{"compound": "SnSi6C4Ge3", "space_group": "Cm", "system": "neutral Si vacancy (site 3 of 6), 42-atom cell", "method": "r2SCAN", "DOS within ~0.4 eV of EF [states/eV per atom]": 0.136}
{"compound": "hexagonal vanadium molybdenum niobium selenide (VMo2NbSe8)", "space_group": "P-6m2", "method": "r2SCAN", "remark": "doubtful: the run may have ended in a false, metastable or unconverged electronic or spin state", "DOS within ~0.4 eV of EF [states/eV per atom]": 0.285, "spin polarization P close to the Fermi level [%]": 0.03}
{"compound": "orthorhombic Cu2GeSe3", "space_group": "Cmc2_1", "method": "SevenNet-0 (machine-learned potential)", "minimum optical phonon frequency ω_min at the Γ point (imaginary modes negative) [cm^-1]": 42.62}
{"compound": "orthorhombic Cd3PbSSeTe2", "space_group": "Fmmm", "method": "r2SCAN", "DOS within ~0.4 eV of EF [states/eV per atom]": 0.182}
{"compound": "orthorhombic niobium indium antimonide (Nb12InSb3)", "space_group": "Pmmm", "system": "neutral interstitial carbon atom, 32-atom cell, from the pure elements", "method": "LDA", "remark": "doubtful: it includes the strain energy of another functional's geometry", "defect formation enthalpy ΔHf [eV]": 1.30}
{"compound": "Nb3Rh7", "space_group": "C2/m", "method": "r2SCAN", "separation of the closest pair of atoms [Å]": 2.643}
{"compound": "trigonal ordered PtSSe0.6Te0.4", "space_group": "P3m1", "system": "neutral selenium on the tellurium site (site 2 of 2), 45-atom cell", "method": "rev-vdW-DF2", "DOS within ~0.4 eV of EF [states/eV per atom]": 0.271}
{"compound": "tetragonal ordered MgHf0.5Zr0.5RhGa", "space_group": "P-4m2", "method": "HSE06", "calculated Eg [eV]": 0.00}
{"compound": "rhombohedral intermetallic Sc4Ru2ZnGa (11-20) surface", "space_group": "R-3m", "system": "11.4 Å film", "method": "r2SCAN", "WF [eV]": 3.78}
{"compound": "rhombohedral francium rubidium silver arsenide (FrRb2Ag3As2)", "space_group": "R-3m", "system": "neutral rubidium vacancy, 32-atom cell", "method": "HSE06", "calculated max. energy gap near EF [eV]": 1.781, "calculated electronic gap between occupied and empty levels [eV]": 0.000}
{"compound": "monoclinic ordered Zr0.5Ti0.5Se2", "space_group": "P2/m", "system": "tantalum incorporated on the titanium sublattice, 1 in 4", "method": "TM", "DOS within ~0.4 eV of EF [states/eV per atom]": 0.345}
{"compound": "orthorhombic ordered Hf0.5Ti0.5W7", "space_group": "Cmmm", "system": "neutral hafnium on the tungsten site (site 1 of 6), 32-atom cell", "method": "HSEsol", "DOS within ~0.4 eV of EF [states/eV per atom]": 0.458}